The Sr-Ti pair (Sr_Hf–Ti_Hf) in m-HfO₂ (charge -1, spin 1/2, about C1 symmetry, nucleus: Hf with 7 O at 1.98 to 2.31 Å, 2.2 Å from the atom with the most spin) was studied in HSE06 hybrid DFT (remark: this charge is never the stable one), where its net spin on the atom (in its Voronoi cell) equals -0.014 electrons, its net s spin on the atom (in its PAW sphere) equals -0.001 electrons, its net p spin on the atom (in its PAW sphere) equals -0.001 electrons and its net d spin on the atom (in its PAW sphere) equals -0.013 electrons. A Co-for-Sn substitution (Co_Sn) in rutile SnO₂ (charge +1, spin 1, about C2v symmetry, nucleus: Sn with 6 O at 2.03 to 2.28 Å, 3.92 Å from the atom with the most spin, mean of 2 alike) was studied in PBEsol on HSE06 geometries (remark: the ground state is unsure; another electronic state than HSE06's; not a gapped ground state in this method), where its net spin on the atom (in its Voronoi cell) equals -0.003 electrons. The Ca-N pair (Ca_Y–N_O) in cubic Y₂O₃ (#206) (charge +1, spin 1/2, on the Y site with 6 O at a mean 2.28 Å, about C1 symmetry, nucleus: Y with 6 O at 2.24 to 2.35 Å, 5.01 Å from the atom with the most spin) was studied in r2SCAN on HSE06 geometries, where its net spin on the atom (in its Voronoi cell) equals 0.001 electrons. A Rh-for-Si substitution (Rh_Si) in 4H-SiC (#186) (4H polytype, charge 0, spin 1/2, on the hexagonal site of Si, about Cs symmetry, nucleus: Si with 4 C at 1.86 to 1.88 Å, 3.12 Å from the atom with the most spin) was studied in DD-PBE0 on HSE06 geometries, where its net spin on the atom (in its Voronoi cell) equals 0.026 electrons. Within r2SCAN on HSE06 geometries, Si on C's site next to interstitial C in C (Fd-3m) (charge +1, spin 1/2, about Cs symmetry, nucleus: C with 4 C at 1.36 to 1.54 Å, 2.31 Å from the atom with the most spin) is found to have a net spin on the atom (in its Voronoi cell) of 0.022 electrons. The W-H pair (W_Hf–Hᵢ) in ZrHfO₄ (#7) (polar orthorhombic phase, Hf and Zr in alternate (001) planes, charge -1, spin 1, about C1 symmetry, nucleus: Zr with 7 O at 2.04 to 2.26 Å, 3.41 Å from the atom with the most spin) was studied in r2SCAN on HSE06 geometries, where its net spin on the atom (in its Voronoi cell) equals 0.008 electrons. Within r2SCAN on HSE06 geometries, Hf on Al's site next to Zn on Al's site in alpha-Al2O3 (R-3c) (charge -1, spin 1/2, about C1 symmetry, nucleus: Hf with 6 O at 1.96 to 2.20 Å, part of the defect and with the most spin) is found to have a net spin on the atom (in its Voronoi cell) of 0.645 electrons. The S-Zn pair (S_Si–Zn_Si) in Si (charge +1, spin 1/2, about Cs symmetry, nucleus: Si with 4 Si at 2.35 to 2.37 Å, 2.36 Å from the atom with the most spin, mean of 2 alike) was studied in HSE06 hybrid DFT (remark: probably depends on the cell's size), where its net spin on the atom (in its Voronoi cell) equals 0.040 electrons, its net s spin on the atom (in its PAW sphere) equals 0.001 electrons, its net p spin on the atom (in its PAW sphere) equals 0.015 electrons and its net d spin on the atom (in its PAW sphere) equals 0.003 electrons. The Ga-P pair (Ga_Si–P_Si) in alpha-quartz SiO₂ (charge +1, spin 1/2, about C1 symmetry, nucleus: Si with 4 O at 1.60 to 1.64 Å, 3.87 Å from the atom with the most spin) was studied in DD-PBE0 on HSE06 geometries (remark: HSE06, which gave the structure, may spread the hole too far), where its net spin on the atom (in its Voronoi cell) equals 0.000 electrons. The P-Si pair (P_Si–Si_Hf) in hafnon (HfSiO₄) (charge 0, spin 1/2, about C1 symmetry, nucleus: Si with 3 O at 1.75 to 1.78 Å, part of the defect and with the most spin) was studied in HSE06 hybrid DFT, where its net spin on the atom (in its Voronoi cell) equals 0.607 electrons, its net s spin on the atom (in its PAW sphere) equals 0.275 electrons, its net p spin on the atom (in its PAW sphere) equals 0.138 electrons and its net d spin on the atom (in its PAW sphere) equals 0.004 electrons. Ni on Si's site in zinc-blende SiGe (F-43m) (an ordered alloy, charge -2, spin 1, about C3v symmetry, nucleus: Si with 4 Ge at 2.38 to 2.41 Å, 4.02 Å from the atom with the most spin, mean of 3 alike) was studied in HSE06 hybrid DFT, where its net spin on the atom (in its Voronoi cell) equals 0.001 electrons, its net s spin on the atom (in its PAW sphere) equals -0.001 electrons, its net p spin on the atom (in its PAW sphere) equals -0.002 electrons and its net d spin on the atom (in its PAW sphere) equals 0.001 electrons. Within PBEsol on HSE06 geometries, a Pt-for-Zr substitution (Pt_Zr) in m-ZrO₂ (charge -3, spin 1/2, about C1 symmetry, nucleus: Zr with 7 O at 2.08 to 2.31 Å and 1 Pt at 2.79 Å, 2.79 Å from the atom with the most spin) (remark: this charge is never the stable one) is found to have a net spin on the atom (in its Voronoi cell) of 0.007 electrons.